According to r²SCAN+rVV10, (Nd, Al) co-substituted perovskite SrTiO3 (3 Nd on Sr sites and 3 Al on Ti sites per 8 formula units) (one quasi-random cell, stress-free) (remark: not checked against measurements) has an E − 0.625 E(perovskite SrTiO3) − 0.375 E(perovskite NdAlO3) of 79.8 meV per formula unit.